Calculated properties

hybrid DFT (HSE06) run on Ba3V2O8 (No. 166), ε_[1-100] = +1%, uniaxial finished: onset energy of strong light absorption (abs. coeff. 10/μm) = 5.514 eV, reflectance at 589 nm = 10.95 %, index of refraction at 589 nm = 1.989, optical constant k at λ = 589 nm = 0.000, index of refraction at 193 nm = 2.102, optical constant k at λ = 193 nm = 0.497
evGW0@r2SCAN run on RbScGaF7 (No. 74) finished: onset energy of strong light absorption (abs. coeff. 10/μm) = 10.58 eV, reflectance at 589 nm = 3.077 %, index of refraction at 589 nm = 1.425, optical constant k at λ = 589 nm = 0.000, index of refraction at 193 nm = 1.483, optical constant k at λ = 193 nm = 0.000
SCAN run on CsK2TlCl4 (P2/m) finished: onset energy of strong light absorption (abs. coeff. 10/μm) = 4.834 eV, reflectance at 589 nm = 7.494 %, index of refraction at 589 nm = 1.754, optical constant k at λ = 589 nm = 0.000, index of refraction at 193 nm = 1.421, optical constant k at λ = 193 nm = 0.787
DFT (r2SCAN) run on K2NaYCl6 (R-3) finished: onset energy of strong light absorption (abs. coeff. 10/μm) = 6.011 eV, reflectance at 589 nm = 6.537 %, index of refraction at 589 nm = 1.687, optical constant k at λ = 589 nm = 0.000, index of refraction at 193 nm = 2.143, optical constant k at λ = 193 nm = 0.939
DFT (LDA) run on MgC2 (P42/mnm), +1.6% biaxial strain in the (001) plane, other dimensions held finished: onset energy of strong light absorption (abs. coeff. 10/μm) = 4.505 eV, reflectance at 589 nm = 15.72 %, index of refraction at 589 nm = 2.314, optical constant k at λ = 589 nm = 0.000, index of refraction at 193 nm = 1.728, optical constant k at λ = 193 nm = 2.003
DFT (r2SCAN) run on Ca3MgZn2N2P2 (No. 6) finished: onset energy of strong light absorption (abs. coeff. 10/μm) = 2.527 eV, reflectance at 589 nm = 29.30 %, index of refraction at 589 nm = 3.357, optical constant k at λ = 589 nm = 0.087, index of refraction at 193 nm = 1.666, optical constant k at λ = 193 nm = 1.770
r2SCAN+rVV10 run on HfSi3C4 (P-43m), Imm2 order with 50% unlike pairs finished: onset energy of strong light absorption (abs. coeff. 10/μm) = 3.039 eV, reflectance at 589 nm = 28.82 %, index of refraction at 589 nm = 3.318, optical constant k at λ = 589 nm = 0.000, index of refraction at 193 nm = 2.749, optical constant k at λ = 193 nm = 2.324
DFT (PBEsol) run on HfRuFeGe (No. 216), cell parameters taken from TiRuFeGe finished: onset energy of strong light absorption (abs. coeff. 10/μm) = 0.833 eV, reflectance at 589 nm = 50.39 %, index of refraction at 589 nm = 4.624, optical constant k at λ = 589 nm = 2.378, index of refraction at 193 nm = 1.973, optical constant k at λ = 193 nm = 2.557